First-principles data

Formula  Case  Method  r(Ta–O_carboxyl) [Å]  Smallest Ta–O bond length to a hydroxido ligand [Å]  d_max(Ta–OH) [Å]  Tantalum–water bond length [Å]
[Ta(C5H8NO4)(OH)4(H2O)] (solvent: water)  octahedral, singlet, ligand bound by 1 carboxyl O, protonated at amine N; ligand, in any protonation state: L-glutamate  B3LYP-D4/C-PCM with no outer waters  2.025  1.922  1.996  2.238